DFT results

Crystal & Symmetry & System & Method & Result \\
\hline
NbZr$_5$C$_6$ & C2/m, no. 12 & - & r2SCAN & shear modulus 185 GPa; Young's modulus 444 GPa; Poisson ratio 0.20; density 6.76 g/cm³; hydrostatic bulk modulus 244 GPa; universal anisotropy index 0.01 \\
Sr2Cu3InSn4 & P-4m2 & - & r2SCAN & resistivity times mean free path along worst axis 62.3 ×10⁻¹⁶ Ω m² \\
Fe$_7$H$_4$P$_6$O$_{24}$ & P$\bar{1}$, no. 2 & - & r2SCAN+U & energy above hull 3 meV/atom; density 3.66 g/cm³ \\
RuAgO$_4$F & C2/m, no. 12 & - & r2SCAN + spin-orbit coupling & valence spin splitting 0.00 meV; valence spin splitting coefficient α 0.00 eV Å; conduction spin splitting 0.00 meV; conduction spin splitting coefficient α 0.00 eV Å \\
CsVO2(SeO3) & P21 & - & r2SCAN shifted to the HSE06 gap & refractive index at long wavelengths 1.83; electronic permittivity 3.36; refractive index at 589 nm 1.88; birefringence at long wavelengths 0.046; birefringence at 589 nm 0.049; Abbe number 26 \\
BaIn2Te2Se2 & Cccm & - & r2SCAN+rVV10 shifted to the HSE06 gap & refractive index at long wavelengths 2.57; electronic permittivity 6.62; refractive index at 589 nm 2.84; birefringence at long wavelengths 0.322; birefringence at 589 nm 0.446; onset of direct absorption at 1 per μm 2.76 eV \\
BeRb$_2$Cl$_4$ & P2$_1$/m, no. 11 & - & r2SCAN+rVV10 & electron mass (at 8° from [10−1]) 0.42 m_e; electron mass (across that direction) 0.44 m_e \\
SnIr$_2$U$_2$ & P4/mbm, no. 127 & - & r2SCAN & field gradient Vzz (Sn) 6.90 ×10²¹ V/m²; field gradient's asymmetry (Sn) 0.00 \\
SnTi$_4$C$_2$Te & P$\bar{6}$m2, no. 187 & Mössbauer signal from 119Sn nuclei & r2SCAN & isomer shift against CaSnO3 or SnO2 (Sn) 2.08 mm/s; quadrupole splitting (Sn) 2.59 mm/s; field gradient Vzz (Sn) -31.3 ×10²¹ V/m²; field gradient's asymmetry (Sn) 0.00 \\
Zn$_2$Rh$_4$FeGe & P4/mmm, no. 123 & - & r2SCAN & states at the Fermi level 0.17 per eV per atom \\
Ta$_{16}$Li$_{15}$O$_{48}$ & R3, no. 146 & - & r2SCAN & hydrostatic bulk modulus 126 GPa \\
Ni$_8$ScLa$_3$ & R3m, no. 160 & - & r2SCAN & electrons per atom (filled shells, La 5d) 2.7; band centre from the Fermi level (filled shells, La 5d) -2.84 eV; electrons per atom (filled shells, La 4f) 0.3; band centre from the Fermi level (filled shells, La 4f) -1.93 eV; electrons per atom (filled shells, Sc 3d) 1.8; band centre from the Fermi level (filled shells, Sc 3d) -2.38 eV \\